Calculated properties

## orthorhombic Ca3PtN (space group Pnma, no. 62)
r2SCAN results
elastic constant (C11): 94.3 GPa
elastic constant (C12): 38.4 GPa
elastic constant (C13): 51.3 GPa
elastic constant (C22): 120 GPa
elastic constant (C23): 43.1 GPa
elastic constant (C33): 105 GPa

## Ba2PdCu (space group P21/m)
r2SCAN results
reflectance (450 nm): 42 %
reflectance (550 nm): 43 %
reflectance (633 nm): 45 %
reflectance (650 nm): 46 %

## monoclinic Ba2AcNpN4 (space group P2/m, no. 10)
r2SCAN results
net moment: 0.2 μB per atom

## tetragonal ScPt2Zn (space group P4/mmm, no. 123)
r2SCAN results
energy of formation: -1.0 eV per atom

## hexagonal Ti2PdC (space group P63/mmc, no. 194)
r2SCAN results
wavelength (dip in reflectance): 640 nm
reflectance (dip in reflectance): 42 %

## tetragonal Y2Pd4ZnSn3 (space group P-4m2, no. 115)
r2SCAN results
shear modulus: 20.3 GPa
Young's modulus: 57.3 GPa
Poisson ratio: 0.41
density: 8.23 g/cm³
hydrostatic bulk modulus: 106 GPa
universal anisotropy index: 0.56

## rhombohedral Sc2Fe3Ga (space group R-3m, no. 166)
r2SCAN results
field gradient Vzz (Ga): -3.79 ×10²¹ V/m²
field gradient's asymmetry (Ga): 0.00
quadrupole coupling size (Ga): 15.7 MHz
highest NQR line (Ga): 7.84 MHz

## Cu3Au8Ga2 (space group P2/m)
r2SCAN results
electrons per atom (filled shells, Ga 4p): 2.4
band centre from the Fermi level (filled shells, Ga 4p): -4.17 eV

## rhombohedral Ag2Mn3Br8 (space group R-3m, no. 166)
r2SCAN+U+rVV10 results
nearest neighbours (Mn–Br): 2.69 Å
nearest neighbours (Ag–Br): 2.89 Å

## tetragonal La2RuPt3Al4 (space group P-4m2, no. 115)
r2SCAN results
elastic constant (C11): 177 GPa
elastic constant (C12): 109 GPa
elastic constant (C13): 96.9 GPa
elastic constant (C33): 177 GPa
elastic constant (C44): 41.5 GPa
elastic constant (C66): 39.8 GPa

## tetragonal SrPtSb (space group I41md, no. 109)
r2SCAN+rVV10 results
mean Bader charge (Sr): 1.44 e
mean Bader charge (Pt): -1.20 e
mean Bader charge (Sb): -0.25 e

## trigonal CsK2At3 (space group P-3m1, no. 164)
r2SCAN+rVV10 results
mean Bader charge (Cs): 0.79 e
mean Bader charge (K): 0.82 e
mean Bader charge (At): -0.81 e

## hexagonal Ti2NiPtGa2 (space group P-6m2, no. 187)
r2SCAN results
energy of formation: -0.7 eV per atom

## Mg5Au6Sn (space group Cmmm)
r2SCAN results
colour CIELAB (L*): 92
colour CIELAB (a*): 0.00
colour CIELAB (b*): 0.00
colour CIELAB (C*): 0.00

## orthorhombic InGaSn (space group Fmmm, no. 69)
r2SCAN results
permittivity at 633 nm (ε1): -45
permittivity at 633 nm (ε2): 24

## triclinic Y4FeGa (space group P-1, no. 2)
r2SCAN results
states at the Fermi level: 0.67 per eV per atom

## cubic NaGdRhH6 (space group F-43m, no. 216)
r2SCAN results
permittivity at 633 nm (ε1): 0.30
permittivity at 633 nm (ε2): 2.8

## monoclinic K2NaNpF6 (space group P21/c, no. 14)
r2SCAN results
site moments (Np): 3.42 μB

## orthorhombic Ni2PtB (space group Cmcm, no. 63)
r2SCAN results
elastic constant (C44): 49.1 GPa
elastic constant (C55): 118 GPa
elastic constant (C66): 108 GPa

## rhombohedral YSc3Rh4 (space group R-3m, no. 166)
r2SCAN results
electrons per atom (filled shells, Y 4d): 2.1
band centre from the Fermi level (filled shells, Y 4d): -2.88 eV
electrons per atom (filled shells, Sc 3d): 1.7
band centre from the Fermi level (filled shells, Sc 3d): -2.64 eV
electrons per atom (filled shells, Rh 4d): 8.4
band centre from the Fermi level (filled shells, Rh 4d): -2.84 eV

## Cu2ZnSiSe4 (space group Pmn21)
r2SCAN results
elastic constant (C11): 112 GPa
elastic constant (C12): 53.0 GPa
elastic constant (C13): 40.1 GPa
elastic constant (C22): 112 GPa
elastic constant (C23): 41.3 GPa
elastic constant (C33): 144 GPa

## Mg5Zn6 (space group Cmmm)
r2SCAN results
energy of formation: -0.1 eV per atom

## monoclinic YbAg3P2S8 (space group C2/c, no. 15)
r2SCAN results
sizes of spin moments (with spin-orbit coupling, Yb): 0.51 μB

## monoclinic Li3Sc2USe6 (space group C2/m, no. 12)
r2SCAN results
energy of formation: -1.7 eV per atom